First-principles data

Calculations on orthorhombic IrAsS [Pca2_1] with r²SCAN yield a magnetic moment per atom of 0.00 μB per atom.
With r²SCAN, we obtain for orthorhombic ScCrC2 [Pmmn] (remark: the magnetic order is undecided) a magnetic moment per atom of 0.28 μB per atom.
Calculations on RbCl5 [Fmm2] with r²SCAN yield a magnetic moment per atom of 0.00 μB per atom.
With optB86b-vdW, we obtain for monoclinic Be2(NO2)F5 [C2] a magnetic moment per atom of 0.00 μB per atom.
Calculations on beta-vanadia with r²SCAN yield a magnetic moment per atom of 0.00 μB per atom.
Calculations on cubic OsBe2 [Fd-3m] with r²SCAN yield a magnetic moment per atom of 0.00 μB per atom.
With r²SCAN+rVV10, we obtain for hexagonal Ba2GaAlGe2 [P-6m2] a magnetic moment per atom of 0.00 μB per atom.
With r²SCAN, we obtain for Ca3Zn3W2O12 [Ia-3d] a magnetic moment per atom of 0.00 μB per atom.
With r²SCAN, we obtain for orthorhombic Li3Pd3InGe5 [Pbam] a magnetic moment per atom of 0.00 μB per atom.
With HSE, we obtain for orthorhombic CsK2BiF6 [Cmmm] a magnetic moment per atom of 0.00 μB per atom.
With GGA-PBEsol, we obtain for orthorhombic sodium tetrathioarsenate [Pmn2_1] a magnetic moment per atom of 0.00 μB per atom.
Calculations on cubic BaCa3Pd [Pm-3m] with r²SCAN yield a magnetic moment per atom of 0.10 μB per atom.
Calculations on triclinic Rb5Na7Lu4F24 [P1] with r²SCAN yield a magnetic moment per atom of 0.00 μB per atom.
With GGA-PBEsol, we obtain for monoclinic CsLiCl2 [C2/c] a magnetic moment per atom of 0.00 μB per atom.
Calculations on monoclinic sodium aurate [C2/m] with HSE yield a magnetic moment per atom of 0.00 μB per atom.
Calculations on orthorhombic MgTi5Sb2O16 [Cmmm] with r²SCAN yield a magnetic moment per atom of 0.00 μB per atom.
With HSE, we obtain for RbSbO2 [C2/c] a magnetic moment per atom of 0.00 μB per atom.
With r²SCAN, we obtain for Ac2MgZrO6 [P21/c] a magnetic moment per atom of 0.00 μB per atom.
With GGA-PBEsol, we obtain for Mg9NiCu8Sn9 [P31m] a magnetic moment per atom of 0.00 μB per atom.
With r²SCAN+rVV10, we obtain for orthorhombic germanium dihydride [Cmcm] a magnetic moment per atom of 0.00 μB per atom.
With r²SCAN, we obtain for Tm2UO6 [Immm] (remark: 4f moments left out) a magnetic moment per atom of 0.00 μB per atom.
With r²SCAN, we obtain for hexagonal LiThPt [P-62m] a magnetic moment per atom of 0.00 μB per atom.
With rev-vdW-DF2, we obtain for BaCaH2I2 [P4mm] a magnetic moment per atom of 0.00 μB per atom.
With r²SCAN, we obtain for tetragonal La2Au2Cd [P4/mbm] a magnetic moment per atom of 0.00 μB per atom.